| Compound | Space group | System | Functional | Remark | Result |
|---|---|---|---|---|---|
| wurtzite AlN | P63mc | B on Al's site next to Sc on Al's site, charge +1, spin 1/2, about Cs symmetry | DD-PBE0 on HSE06 geometries | - | total spin-up minus spin-down population of the Al atoms 0.01 electrons; total spin-up minus spin-down population of the B atoms 0.00 electrons; total spin-up minus spin-down population of the N atoms 0.99 electrons; total spin-up minus spin-down population of the Sc atoms 0.00 electrons |
| alpha-quartz SiO2 | P3221 | interstitial F, net spin 0 μB at charge +1 and 1 μB at charge 0, in a metastable form at charge 0 | HISS | the same atoms are lower as another defect; a lower electronic state was found; such barriers missed their lab check, and real ones can be far lower | ΔEb for e⁻ capture (Marcus), initial charge state +1 0.58 eV; ΔEb for hole capture, q = 0 (classical, from potential energy curves along the configuration coordinate) 0.28 eV; Marcus barrier height for hole trapping at the defect with charge 0 0.34 eV |
| antiferrodistortive SrTiO3 | - | Hg on the Ti site, spin state with total moment 0 μB for defect charge +2 and 1 μB for defect charge +1 | HSE06 + one-dimensional multiphonon theory | one charge is never the lowest (negative U); depends on the cell's size; may include a distortion of the host itself; other routes probably dominate; such values missed their lab check badly, and real capture can be far faster | direct multiphonon-emission cross section for valence-band hole capture at 150 K, q = +1 1.4e-17 cm²; direct multiphonon-emission cross section for valence-band hole capture at 450 K, q = +1 8.2e-18 cm²; hole trapping coefficient at 300 K via direct multiphonon emission, trap charge state +1 prior to capture 6.8e-11 cm³/s; apparent activation energy Eσ for hole capture at charge +1, from the cross-section near 300 K -0.01 eV |
| gaseous AlMe2(OMe) | - | name: methoxodimethylaluminium | binary-encounter-Bethe (BEB) theory on G0W0 levels//ωB97X-D3(BJ) | not checked against measurements | electron energy at the peak of the ionisation cross section 72 eV |
| a-InZnO (In:Zn = 1:1) | - | O atom (bonded to 1 In and 2 Zn; 3.25 Å from the defect) at interstitial H (charge -1; as a hydroxyl; nearest metals Zn at 2.5 Å, Zn at 2.5 Å, In at 2.6 Å, In at 2.9 Å and In at 3.1 Å) | r²SCAN | not checked against measurements; a learned potential made the glass; it may ionize in a larger cell; metals trap two of the electrons, and in HSE06 such forms are almost never as stable as charge +1; includes a lasting rearrangement of the glass; without the cell's charged background, about 0.2 eV higher per unit of positive charge; with the core hole its sign may differ | initial-state ΔBE(O 1s) vs. the O mean in the defect-free film 0.11 eV; initial-state oxygen 1s core-electron binding energy minus that of the same atom without the defect 0.10 eV |
| 4H-SiC(11-20)/SiO2 interface structure | - | C atom (bonded to 4 Si at 1.81 to 1.91 Å; bonded to the added Si; 2.3 Å into the 4H-SiC from the interface) at Si on C's site (charge +2; 2.6 Å into the 4H-SiC from the interface) in a stack | PBEsol ΔSCF on HSE06 geometries | atoms' shifts narrowly missed their lab check; one small model of the interface; includes a wider rearrangement of the stack; atoms move off their sites | core-hole relaxation contribution to the C 1s chemical shift vs. the defect-free 4H-SiC interior average -0.03 eV |
| gas-phase silylation Co(EtCp)2 + SiH4 → Co(EtCp)(SiH3) + EtCpH | - | EtCpH: 1-ethylcyclopentadiene | r2SCAN-D4//ωB97X-D3(BJ) | not checked against measurements; the saddle lies below the separated products; part of the path wasn't followed, so the barrier may be higher | activation enthalpy ΔH‡ at 298 K for the doublet pathway from isolated reactants 97.3 kJ mol⁻¹ |
| CH3-precovered Ru(0001) (5.9 CH3 per nm²) with adsorbed RuO4 | - | surface cell area 1.02 nm² | r2SCAN+rVV10//rev-vdW-DF2 | the same calculation in rev-vdW-DF2 missed its lab check on clean surfaces; an adsorbed state may be short-lived; it may split as it lands | adsorption energy, with more negative values meaning stronger binding -4.41 eV |
| otherwise saturated H/Si(001)-(2×1) surface | - | reaction CH3* + H* → CH4(g) (recombinative desorption) at facing atoms of two dimer rows (Si-CH3 and Ge-H), 2.36 nm² supercell | r2SCAN+rVV10 | its k-points omit Γ, so the gap may be too wide | vacuum-aligned highest occupied eigenvalue of the initial slab -5.29 eV; lowest unoccupied energy level of the starting slab with respect to vacuum -3.32 eV; position of the slab's highest filled level on the vacuum scale following the reaction and release of any volatile product -5.12 eV |
| cleavage of Al-N in Al(OH)2(H2O)-NHAl(OH)2(H2O) by HOOC-COOH in water, Al(OH)2(H2O)-NHAl(OH)2(H2O) being a cluster model of AlN | - | plus 3 explicit H2O, etchant conc. 1 M, route beginning with attachment of the incoming group to the metal | LC-ωPBE-D3(BJ)/SMD//B3LYP-D4 | this method missed its lab check; the metal has fewer neighbors than in many solids, so may react far more easily than its film; the metal may hold too few waters; ωB97M-V's barriers on metals are below measured ones; forms with a further bridge, which can be much lower, were left out | overall free-energy barrier ΔG‡ (25 °C, largest climb from the reactants or any earlier minimum) 76.9 kJ mol⁻¹; log10 of the Eyring rate constant per bond (s⁻¹) at 25 °C and 1 M etchant -0.7 |
| gas-phase reaction Hf(CH3O)(MeCp)2(CH3) + cyclo[OSiH2OSiH2OSiH2] → Hf(OSiH2OSiH2OSiH2(cyclo[C(CH3)CHCHCHCH]))(CH3O)(MeCp)(CH3) | - | second reactant: a molecular model of a siloxane ring of three Si; surface modeled: silica | PW6B95-D3(BJ)//ωB97X-D3(BJ) | not checked against measurements; a far lower saddle may exist | activation enthalpy at 298 K relative to the separated reactants on the singlet surface 152.0 kJ mol⁻¹ |
| baddeleyite-type HfO2 | - | Nb on the Hf site complexed with Y on the Hf site, charge +1, spin 1/2, about C1 symmetry, nucleus: O with 3 Hf at 2.06 to 2.17 Å, 2.62 Å from the atom with the most spin | HSE | - | smallest-magnitude principal value of the ¹⁷O hyperfine tensor -0.12 MHz; ¹⁷O HFC principal value Aii (second largest in magnitude) -0.24 MHz; ¹⁷O principal hyperfine coupling constant (largest in magnitude) -45.8 MHz; core-polarisation term of the isotropic ¹⁷O HFCC 12.9 MHz |